Computed values

Sc4As3S (space group Cmmm), neutral S on the As site (S_As) (site 1 of 2), 32-site supercell
functional: HISS
density of states within about 0.4 eV of the Fermi level: 0.228 states/eV per atom

Pd4Sr2PSb3 (space group P-4m2), S substituting for P (S_P), substituted fraction x = 1/4
functional: HSEsol
density of states within about 0.4 eV of the Fermi level: 0.376 states/eV per atom

BiGaNi5 (space group P4/mmm), In substituting for Bi (In_Bi), substituted fraction x = 1/4
functional: r²SCAN
density of states within about 0.4 eV of the Fermi level: 0.776 states/eV per atom

cabriite (SnCuPd2)
functional: r²SCAN
density of states within about 0.4 eV of the Fermi level: 0.439 states/eV per atom